Computed values

When hexagonal AlGaSc2O6 in No. 187 (-3.6% biaxial strain in the (0001) plane) is calculated with SevenNet-l3i5 (machine-learned potential), the mean atomic volume is 11 Å³/atom.
We ran DFT (r2SCAN) on orthorhombic CuThKS3 in No. 63 and found that its mean atomic volume is 25 Å³/atom.
We ran PET-OMAD-S (machine-learned potential) on orthorhombic AuScSTe in No. 25 and found that its mean atomic volume is 22 Å³/atom.
When trigonal Ga2In2S2TeSe in No. 156 is calculated with PBE+D3(BJ), the mean atomic volume is 27 Å³/atom.